Calculated properties

Compound; Space group; System; Method; Remark; Result
As2Se3; C2/m; B on Se's site, on the 4i site with 3 As neighbours at a mean 2.64 Å; DD-RSH-CAM; "a charge may not be stable; a lower state may be missing; a further charge may be stable; this method missed its lab check"; "highest stable charge 3 e; lowest stable charge -3 e"
zincblende BP; -; Cd(B) defect; DFT-HSE06; not checked against measurements; "highest stable charge 1 e; lowest stable charge -1 e"
ferroelectric LiNbO3; R3c; Fe on Li's site; DFT-HSE06; "the carriers may be the host's own; a charge may not be stable; a further charge may be stable; this method missed its lab check"; highest stable charge 7 e
cadmoselite (CdSe); -; Ag(i) defect; DD-RSH-CAM; "a lower state may be missing; this method missed its lab check"; "highest stable charge 1 e; lowest stable charge 0.00 e"
luzonite-type Ga0.75Al0.25As; -; C(As) defect, chemically ordered alloy; r2SCAN with HSE06 band edges; this method missed its lab check; "highest stable charge 0.00 e; lowest stable charge -1 e"
C_S in free-standing monolayer 2H-WS2 under 2% biaxial compressive strain; -; -; DFT-HSE06; -; "highest stable charge 0.00 e; lowest stable charge -1 e"
stibnite Sb2S3; Pnma; H on S's site, on the 4c site with 3 Sb neighbours at a mean 2.75 Å; r2SCAN+rVV10 with HSE06 band edges; "a further charge may be stable; this method missed its lab check"; "highest stable charge 1 e; lowest stable charge -1 e"
cubic ordered Ga0.75Al0.25P; P-43m; Mo(Al) defect, chemically ordered alloy; r2SCAN with HSE06 band edges; -; "highest stable charge 1 e; lowest stable charge -1 e"
cubic ordered Mg0.75Cd0.25Te; P-43m; Ag(i) defect, chemically ordered alloy; DD-RSH-CAM; "a lower state may be missing; this method missed its lab check"; highest stable charge 1 e
cubic ZnS; -; Ti(i) defect; r2SCAN with HSE06 band edges; "a lower state may be missing; a further charge may be stable"; highest stable charge 4 e
tetragonal ZrO2; -; Ni(Zr) defect; DD-RSH-CAM; "a further charge may be stable; this method missed its lab check"; highest stable charge 1 e
cubic ordered Ga0.25Al0.75P; P-43m; Cu(Al) defect, chemically ordered alloy; r2SCAN with HSE06 band edges; this method missed its lab check; "highest stable charge 1 e; lowest stable charge -2 e"
cubic ordered Mg0.125Zn0.875Se; F-43m; Pd(i) defect, chemically ordered alloy; r2SCAN with HSE06 band edges; "a lower state may be missing; a further charge may be stable; a charge may not be stable"; highest stable charge 2 e
α-Bi2Se3; -; As(Se) defect, Wyckoff position 6c, coordinated by 3 Bi at an average distance of 2.85 Å; DD-RSH-CAM; "a further charge may be stable; a charge may not be stable; this method missed its lab check"; "highest stable charge 5 e; lowest stable charge -1 e"
cubic Sc2O3; -; Pd(Sc) defect, at the 8a Wyckoff position with 6 O nearest neighbours, average distance 2.12 Å; DD-RSH-CAM; a further charge may be stable; "highest stable charge 1 e; lowest stable charge -3 e"
triclinic ordered GeSe0.75S0.25; P-1; Ti(i) defect, chemically ordered alloy; DFT-HSE06; "a lower state may be missing; this method missed its lab check"; highest stable charge 3 e
tetragonal Zn2SnO4; P4_122; H(i) defect; r2SCAN with HSE06 band edges; a lower state may be missing; "highest stable charge 1 e; lowest stable charge 0.00 e"
Ta3N5; Cmcm; interstitial F; DD-RSH-CAM; "a lower state may be missing; the guest may have taken a host atom's site; this method missed its lab check"; highest stable charge 5 e